DFT results

t-HfO2:Lu (P42/nmc) with 6.25% Lu on the cation sublattice and 1.56% charge-compensating V_O on the O sublattice, on a (001) polar-phase template at +2% epitaxial strain, in its own energetically favored orientation, one Hf30Lu2O63 quasirandom configuration / r2SCAN+rVV10 (remark: the tetragonal cell is distorted, and is tetragonal only on average) / mean Bader charge of Lu 2.24 e / mean Bader charge of Hf 2.73 e / mean Bader charge of O -1.37 e